HfTa$_2$C$_3$ (space group I4/mmm), neutral $\mathrm{Hf_{Ta}}$ defect, 30-atom cell, from the pure elements
functional: r²SCAN
ΔE$_f$: -1.08 eV

HfZrN$_2$I$_2$ (space group R3m), neutral $\mathrm{V_{Zr}}$ defect, 24-atom cell, from the pure elements
functional: PBE+D3(BJ)
remark: doubtful
ΔE$_f$: 9.41 eV

stishovite (silica) (space group P4$_2$/mnm), neutral $\mathrm{F_{i}}$ defect, under +1.2% of biaxial strain in the (001) plane, 24-atom cell, Si-rich
functional: GGA-PBE
ΔE$_f$: 5.12 eV

HfZrSi$_2$O$_8$ (space group I$\bar{4}$m2), neutral $\mathrm{Zr_{Si}}$ defect (site 2 of 2), 36-atom cell, from the pure elements
functional: GGA-PBEsol
ΔE$_f$: 1.62 eV

Cd$_2$SeTe (space group R3m), neutral $\mathrm{Se_{Te}}$ defect, 28-atom cell, from the pure elements
functional: GGA-PBE
remark: doubtful: it includes the strain energy of another functional's geometry
ΔE$_f$: -0.56 eV

B20 cobalt monosilicide, neutral $\mathrm{C_{i}}$ defect, 32-atom cell, Co-rich
functional: GGA-PBE
remark: doubtful: it includes the strain energy of another functional's geometry
ΔE$_f$: 4.82 eV

BiSb$_3$Te$_6$ (space group Cm), neutral $\mathrm{V_{Te}}$ defect (site 3 of 6), 30-atom cell, from the pure elements
functional: PBE+D3(BJ)
ΔE$_f$: 1.87 eV

SnGe3SSe3 (space group Pm), neutral Sn-on-Se antisite (next to 3 Ge), 32-atom cell, from the pure elements
functional: MACE-MPA-0 (machine-learned potential)
remark: doubtful: it includes the strain energy of another functional's geometry
ΔE$_f$: 1.62 eV

Cd$_5$S$_2$SeTe$_2$ (space group Cm), neutral $\mathrm{Li_{i}}$ defect, 30-atom cell, from the pure elements
functional: AM05
remark: doubtful: it includes the strain energy of another functional's geometry
ΔE$_f$: -0.42 eV

Ti$_4$Mo$_2$AlSn (space group R$\bar{3}$m), neutral $\mathrm{Ti_{Sn}}$ defect, 32-atom cell, from the pure elements
functional: GGA-PBE
ΔE$_f$: 1.18 eV

α-ScHO$_2$, neutral $\mathrm{V_{H}}$ defect, 32-atom cell, from the pure elements
functional: LDA
remark: doubtful: it includes the strain energy of another functional's geometry
ΔE$_f$: 3.59 eV

zinc-blende cadmium oxide, neutral $\mathrm{Li_{i}}$ defect, 32-atom cell, O-rich
functional: SevenNet-0+D3(BJ) (machine-learned potential)
ΔE$_f$: -2.08 eV

YSc$_4$N$_5$ (space group C2/m), neutral $\mathrm{V_{Sc}}$ defect (site 1 of 2), 30-atom cell, from the pure elements
functional: GGA-PBEsol
ΔE$_f$: 9.55 eV

ZrGa3 (space group C2/m), neutral H interstitial, 32-atom cell, Zr-rich
functional: SevenNet-0 (machine-learned potential)
ΔE$_f$: 0.81 eV

Zn$_6$S$_4$SeTe (space group P3m1), neutral $\mathrm{V_{Zn}}$ defect (site 3 of 6), 36-atom cell, from the pure elements
functional: GGA-PBEsol
ΔE$_f$: 2.76 eV

Na3SbO3 (space group I-43m), neutral O vacancy, 28-atom cell, from the pure elements
functional: MACE-MPA-0 (machine-learned potential)
ΔE$_f$: 4.27 eV